First-principles data

formula, symmetry, method, result
CaCr2O2(PO4)2, Fddd, r²SCAN+U, net magnetization 0.27 μB/atom
Rb2NaOBr, P4/mmm, r²SCAN+rVV10, E above hull 61 meV per atom; E_coh per atom 2.93 eV per atom; crystallographic density D_x 3.49 g/cm^3
CuAlGeSe4, I-4, r2SCAN, B_0 45 GPa
VWAsP, Pmn21, r2SCAN, size of the spin moment per vanadium atom with spin-orbit interaction included 0.87 Bohr magnetons
KYSiS4, P21, r2SCAN, conduction-band effective mass 1.50 m0
ScPd2Au8, C2/m, r2SCAN, magnitude of the Pd quadrupole coupling constant 11.0 MHz; highest-frequency Pd NQR line 3.26 MHz
CsP15, P-1, r²SCAN + SOC, spin splitting of the valence band 0.00 meV; coefficient α of the SOC-induced valence-band spin splitting 0.00 eV Å; conduction-band spin splitting 0.00 meV; linear spin-splitting coefficient of the conduction band 0.00 eV Å
Y6IrS5, C2/m, r2SCAN, spectral position of the reflectivity minimum 510 nm; reflectance at the dip 23 %